crystal, symmetry, case, method, remark, ²⁷Al principal hyperfine constant Aii (smallest in magnitude) [MHz], intermediate-magnitude principal value of the ²⁷Al hyperfine tensor [MHz], aluminum-27 A-tensor principal value with the largest magnitude [MHz]
α-Al2O3, R-3c, "Cr on Al's site, charge -2, spin 5/2, about C3 symmetry, nucleus: Al with 6 O at 1.78 to 2.02 Å, 3.01 Å from the atom with the most spin, mean of 3 alike", hybrid DFT (HSE06), the isotropic part lacks core polarization, 0.02, 0.34, 2.22
wurtzite AlN, P63mc, "Ge on Al's site next to Zn on Al's site, charge -1, spin 1/2, about C1 symmetry, nucleus: Al with 4 N at 1.89 to 1.90 Å, 5.21 Å from the atom with the most spin", hybrid DFT (HSE06), this charge is never the stable one; the isotropic part lacks core polarization, 12.7, 12.8, 14.2